pristine Rh(111), surface Rh atom (bonded to 9 Rh, and to O of the adsorbate; 0.1 Å above the adsorbate-free surface's top heavy atom) beside intact adsorbed EtOH, adsorbed at a surface density of 1.01 × 10¹⁴ per cm² by r2SCAN+rVV10 -> shortest Rh–Rh bond length 2.69 angstrom, largest bond length d(Rh–Rh) 2.71 angstrom, d(Rh–O_ads) 2.23 angstrom